compound; symmetry; system; functional; remark; result
glassy As2Se3; -; reaction As-As + HF → As-F + H-As of one molecule with one As-As bond, bond length 2.46 Å at one typical site, As under attack bonded to 2 Se and 1 As, leaving As to 2 Se and 1 As, inclined 88° and 105° to the bond; r2SCAN+rVV10; "a learned potential made the glass; the highest of 2 saddles"; zero-point correction to the transition-state energy (relative to the free gas and the empty glass) -0.06 eV
Si3H8 on CoSi(100) with mixed Co/Si termination and a Me-amd precoverage of 3.2 per nm²; -; 1.56 nm² cell, Me-amd: N,N'-dimethylacetamidinate; r2SCAN+rVV10//rev-vdW-DF2; "the same calculation in rev-vdW-DF2 missed its lab check on clean surfaces; it may split as it lands; an adsorbate has partly split; an adsorbed state may be short-lived; the layer has a lower arrangement that the search missed; the slab's lower magnetic state isn't used; the clean surface's cell may differ in width"; change in adsorption energy from the clean surface (positive if weaker) 2.95 eV
zinc blende CdTe; No. 216; Al interstitial (Al_i); HSE06 hybrid DFT; "a lower state may be missing; spin-orbit coupling matters here, and is left out; the guest may have taken a host atom's site; this method missed its lab check"; "transition level above valence band (+3/+1) 0.89 eV; transition level below conduction band (+3/+1) 0.68 eV"
amorphous In-Ga-Zn oxide (In:Ga:Zn = 1:2:1); -; "Zn atom (neighbours O at 1.91, 1.96, 2.04 and 2.05 Å; nearest metal Ga at 2.98 Å; 2.41 Å from the defect) at interstitial H (charge +1; as a hydroxyl; nearest metals Zn at 2.4 Å, Ga at 2.5 Å, In at 2.7 Å, Zn at 2.8 Å and Zn at 2.9 Å)"; LAK ΔSCF on r2SCAN geometries; "not checked against measurements; a learned potential made the glass; without the cell's charged background, about 0.2 eV higher per unit of positive charge"; core-level Zn 2p binding-energy shift (relative to its element's mean in the defect-free film) 0.97 eV
antipolar orthorhombic (Pbca) HfO2 co-doped with 3.12 cat.% Sr and 6.25 cat.% Ta; -; stress-free, Hf29Ta2SrO64 SQS supercell, one configuration; r2SCAN+rVV10; not checked against measurements; energy relative to the polar Pca21 phase -20.0 meV per formula unit
hydroxylated α-Al2O3(0001), with 15.3 bridging OH per nm²; -; "band of the bend of CH bonded to two C and Ru (the 4th highest in wavenumber of 5 such; 2 modes per cell) at the reacting site after the step O-H* + Ru(EtCp)2 → O-Ru(EtCp)* + EtCpH, 1.4 nm² cell"; GGA-PBEsol; "such values missed their lab check in r2SCAN+rVV10; the product may have lower forms"; harmonic wavenumber (intensity-weighted mean) 871 cm-1
H/Cu(111) at a coverage of 1.5 atoms/nm²; -; recoil ejection of CuH from the surface, kick along the outward normal to the group CuH as a whole with ligands that it shared with its neighbours, which has 9 Cu-Cu and 2 H-Cu bonds to the surface and whose Cu lies 0.96 Å below the highest atom, 0.66 nm² cell at 0 K; r2SCAN molecular dynamics; "this method missed its lab check on differences between elements' cohesive energies; may be off, as the trajectory didn't conserve energy well"; "threshold recoil energy 4.73 eV; ratio of the threshold recoil energy to the frozen-atom removal energy 0.98"
gaseous AlOF; -; name: fluorooxoaluminium; binary-encounter-Bethe (BEB) theory on G0W0 levels//ωB97X-D3(BJ); not checked against measurements; "total electron-impact ionization cross section at 12 eV 0.243 Å²; total electron-impact ionization cross section at 15 eV 0.945 Å²; total electron-impact ionization cross section at 20 eV 2.06 Å²; total electron-impact ionization cross section at 30 eV 3.77 Å²; total electron-impact ionization cross section at 50 eV 5.31 Å²; total electron-impact ionization cross section at 70 eV 5.78 Å²"
zb-GaN:Sr,Ti with Sr on 16.7% and Ti on 16.7% of cation sites; -; stress-free, Ga32Sr8Ti8N48 SQS supercell, one configuration; GGA-PBEsol; not checked against measurements; lattice constant a 4.671 Å
substitution of C4H6O5 for H2O in aqueous [TiO(H2O)5]²⁺ to form [TiO(C4H6O5)(H2O)4]²⁺; -; ligand, in any protonation state: L-malate; PBE0-D3(BJ)/SMD//B3LYP-D4 with no outer waters; not checked against measurements, and ωB97M-V/SMD's mean absolute error on binding constants is 9.3 log units; log10 of the equilibrium constant at 25 °C -1.2
pristine Cu2O(111); -; C atom (bonded to 3 H and O) of intact adsorbed MeOH, surface concentration Γ = 0.81 nm⁻²; r2SCAN on r2SCAN+rVV10 geometries; "another termination may be more stable; the surface is metastable, as it has a lower form; includes a rearrangement of the slab"; Bader charge of C (ground state) 0.42 e
wurtzite GaN; -; vacancy-Mn pair (V_Ga–Mn_Ga), charge -2, spin 3/2, about Cs symmetry, nucleus: Mn with 4 N at 1.72 to 1.99 Å, part of the defect and with the most spin; DD-PBE0 on HSE06 geometries; may be spin-contaminated; net spin on the atom (in its Voronoi cell) 3.086 electrons
HfF4 (100); -; "ligand transfer F* + TiCl4 → Cl* + TiFCl3, which hands Cl to a top Hf atom (originally bonded to 6 F; already with 2 Cl in place of as many F), lateral cell area of 1.52 nm²"; HSE06-D3(BJ)//r2SCAN+rVV10; not checked against measurements; adsorption energy before reaction (negative if bound) -0.85 eV
pristine monoclinic HfO2(-111); -; "Si atom (in CH3Cl2Si; bonded to C and 2 Cl, and to O of the surface) of reacted SiMeCl3 (split into CH3Cl2Si (on Hf and O) and Cl (on Hf)), surface concentration Γ = 0.76 nm⁻²"; HSE06 ΔSCF on r2SCAN+rVV10 geometries; "its lab check passed, but had no case like this; other products may be lower"; core-level Si 2p3/2 binding energy (from the vacuum level of the adsorbate-free surface, calibrated to one measured line) 108.36 eV
H-decorated V_O near the interface between amorphous Al2O3 and the (-201) face of β-Ga2O3; -; depth 6.0 Å in β-Ga2O3 (from interface 1); r2SCAN meta-GGA; "one site in one model; the passivant doesn't stay bonded at the defect; its depth differs with its charge; this method missed its lab check"; "O-H bond length (charge state +3) 0.982 Å; harmonic O-H stretch wavenumber (charge state +3) 3417 cm-1; anharmonic O-H stretch wavenumber (charge state +3) 3156 cm-1; harmonic O-D stretch wavenumber (charge state +3) 2488 cm-1; anharmonic O-D stretch wavenumber (charge state +3) 2350 cm-1"
(101) surface of α-cristobalite SiO2 with 4.9 Q³ silanols/nm²; -; "band of the symmetric N-C stretch of CH3 bonded to N (mixed with the rock of CH3 bonded to N; Si-N stretch of N bonded to two C and Si; the higher in wavenumber of 2 such; one mode per cell) at the reacting site after the step Hf-O-H* + SiH(NMe2)3 → Hf-O-SiH(NMe2)2* + HNMe2 (earlier: HfCl4 binds at O-H and loses Cl as HCl, then H2O replaces the grafted group's Cl with OH, releasing HCl (three times)), lateral cell size 1.6 nm²"; GGA-PBEsol; "not checked against measurements; the product may have lower forms"; infrared intensity (per cell, field normal to the surface) 25 km/mol
gas-phase dissociative electron attachment e⁻ + Ti(GeH3)(NMe2)3 → Ti(GeH3)(NMe2)2 + NMe2⁻; -; -; PBE0-D3(BJ)//ωB97X-D3(BJ); not checked against measurements; thermochemical threshold energy at 0 K 3.05 eV
aqueous-phase hydrolysis of the Si-O linkage by water in the Si(OH)3-OSi(OH)3 cluster representing SiO2; -; 6 additional explicit water molecules, pure water, associative mechanism; LC-ωPBE-D3(BJ)/SMD//B3LYP-D4; "this method missed its lab check; the change with temperature is unreliable"; "log10 of the Eyring rate per bond in s⁻¹ (80 °C, in pure water) 1.4; log10 of the Eyring rate per bond in s⁻¹ (160 °C, in pure water) 1.2"
a single Hf adatom at an A step (with a square microfacet) of Ti(0001); -; -; RPBE; the same calculation in r2SCAN+rVV10 missed its lab check on metal adatoms; adsorption energy at the step's foot, from the free atom (negative if bound) -5.466 eV
macedonite (PbTiO3); -; Re replacing Pb (Re_Pb); DD-RSH-CAM; this charge state isn't settled; "distance from the Re atom to its nearest neighbour, O (charge -1) 2.03 Å; displacement of the Re atom from the lattice site (charge -1) 1.42 Å; distance from the Re atom to its nearest neighbour, O (charge -2) 2.01 Å; displacement of the Re atom from the lattice site (charge -2) 1.41 Å; distance from the Re atom to its nearest neighbour, O (charge -3) 2.05 Å; displacement of the Re atom from the lattice site (charge -3) 1.49 Å"
beta-Si3N4; -; Hg replacing Si (Hg_Si), charge 0, spin 1, about Cs symmetry, nucleus: Si with 4 N at 1.71 to 1.74 Å, 4.19 Å from the atom with the most spin, mean of 2 alike; PBEsol on HSE06 geometries; -; net spin on the atom (in its Voronoi cell) 0.003 electrons
a-In–Ga–Zn–O with cation ratio In:Ga:Zn = 1:4:1; -; "O atom (neighbours Ga at 1.95 Å (which has 5 O), Ga at 2.10 Å (5 O), In at 2.14 Å (5 O), In at 2.17 Å (6 O); 2.45 Å from the defect) at an O vacancy (charge 0; the missing O was bonded to 1 In, 2 Ga and 1 Zn; nearest metals Ga at 1.5 Å, Zn at 1.7 Å, Ga at 2.3 Å, In at 2.3 Å and Ga at 3.5 Å)"; r2SCAN with half a core hole; "such values missed their lab check; a learned potential made the glass"; "shift of the onset of the O K-edge absorption (relative to the same atom without the defect) -0.11 eV; shift of the centroid of the O K-edge absorption (relative to the same atom without the defect) -0.24 eV"
a-In–Ga–Zn–O with cation ratio In:Ga:Zn = 1:3:6; -; "Zn atom (with a share of the trapped electrons; neighbours O at 1.97, 2.03 and 2.12 Å; nearest metal Zn at 2.53 Å; 1.76 Å from the defect) at an O vacancy holding one H (charge -1; as H on metal; the missing O was bonded to 1 In, 1 Ga and 2 Zn; nearest metals Zn at 1.6 Å, Zn at 1.8 Å, Ga at 2.2 Å, In at 2.3 Å and Zn at 2.6 Å)"; r2SCAN ΔSCF; "not checked against measurements; a learned potential made the glass; it may ionize in a larger cell; metals trap two of the electrons, and in HSE06 such forms are almost never as stable as charge +1; without the cell's charged background, about 0.2 eV higher per unit of positive charge"; core-level Zn 2p binding-energy shift (relative to its element's mean in the defect-free film) -0.29 eV
shorted capacitor of wurtzite Al0.67Sc0.33N (0001) between a molybdenum (110) bottom electrode and an aluminum (111) top electrode; -; 8 cation planes thick, ordered alloy with zigzag chains of the rarer cation, bcc Mo and fcc Al strained to fit the film, abrupt single-domain model, polarized away from the top interface, planes counted from the interface that the polarization points away from; r2SCAN+rVV10; "not checked against measurements; an electrode reconstructed"; "mean cation Bader charge in cation plane 7 2.22 e; mean cation Bader charge in cation plane 8 2.04 e"
a-In–Ga–Zn–O with cation ratio In:Ga:Zn = 2:1:2; -; "Zn atom (bonded to 4 O; 3.69 Å from the defect) (the lower in shift of 2 such) at an O vacancy (charge 0; the missing O was bonded to 1 In and 3 Zn; nearest metals Zn at 1.5 Å, In at 1.9 Å, Zn at 2.3 Å, Zn at 2.5 Å and Zn at 3.7 Å)"; r2SCAN meta-GGA; "not checked against measurements; a learned potential made the glass; with the core hole its sign may differ"; "initial-state Zn 1s binding-energy shift (relative to its element's mean in the defect-free film) -0.26 eV; initial-state Zn 1s binding-energy shift (relative to the same atom without the defect) -0.16 eV"
interfacial Mn replacing Ni in the CSL-matched NiAl(110)/AlN(000-1) interface with N-terminated wurtzite AlN; -; Γ = 1/0.93 atoms/nm², 8:11 interface supercell, twisted by 12.4°, AlN lattice strained 3.7% and -2.7%; RPBE; "not checked against measurements; an idealized interface, with no sites tried inside the AlN"; segregation energy from a substitutional site in bulk NiAl (negative if bound) (most stable site) -0.92 eV
ruthenium; P63/mmc; interstitial-substitutional C-Cl pair, with Cl replacing Ru and displaced from the ideal lattice site,, periodic simulation cell of 96 sites; RPBE on rescaled r2SCAN geometries; "not checked against measurements; may include binding to the vacancy beside Cl; the interaction reaches far, so further shells and periodic images may matter"; binding energy (of the most stable configuration found, positive if they attract) 0.479 eV
adsorbate-free θ-phase TaN(0001) with Ta as the top layer; -; ordered monolayer of the amine C6H7N (R-NH2 → RNH2*, R = phenyl), 3.36 molecules/nm², 1 per cell; r2SCAN+rVV10 on rev-vdW-DF2 geometries; "not checked against measurements; the uncoated surface has a lower, rebuilt form; a ring has leant over, and binds through its carbons"; reaction energy per molecule (from the uncoated surface and the gas, negative if favourable) -3.33 eV
additional C atom in a-W4N; -; in one cell, at the highest saddle of the easiest endless path, with nearby atoms W 2.01, W 2.07, W 2.24, W 2.24, W 2.54 Å away, without zero-point energy; PBEsol on rescaled r2SCAN geometries; "not checked against measurements; a cell of the glass isn't fully settled; the settled glass's own saddles weren't calculated, which makes the barrier unsure; for H in metallic glasses such barriers are mostly above the measured ones; a learned potential made the glass"; "activation energy of permeation (per atom, from diamond) 0.97 eV; activation energy of diffusion 1.83 eV"
clean adatom-covered Ge(111)-(2×2) surface; -; "reaction Ga(C2H5)3(g) → Ga(C2H5)2* + C2H5* (dissociative adsorption; Ga(C2H5)2 goes to the Ge rest atom and C2H5 to the Ge adatom) at an adatom and the nearest rest atom (bare Ge and bare Ge), 1.66 nm² slab cell"; HSE06-D3(BJ)//r2SCAN+rVV10; r2SCAN+rVV10 missed its lab check on barriers; "activation barrier (from the adsorbed state) 0.42 eV; transition-state energy (relative to the separated reactants) -0.90 eV; reverse barrier 1.11 eV; overall barrier (largest rise from any state to a later one) 0.42 eV"
SnS2; P-3m1; cleavage on the (10-10) plane, 1T polytype; r2SCAN+rVV10; "this method missed its lab check; leaves out plastic flow and lattice trapping"; "Griffith mode-I fracture toughness (lowest over the crack front's directions) 0.268 MPa m^0.5; Griffith mode-I fracture toughness (highest over the crack front's directions) 0.378 MPa m^0.5"
Si2Cl6/hydroxylated β-Ga2O3(010) with terminal and bridging OH coverages of 5.8 and 5.8 nm⁻² respectively; -; coverage 0.73 per nm², reacted: split into Si2Cl5 (on O) and Cl (on Ga), 1 Si-Cl bond opened; ωB97M-V//r2SCAN+rVV10; "not checked against measurements; other products may be lower"; reactive adsorption energy from the gas (negative if exothermic) -2.07 eV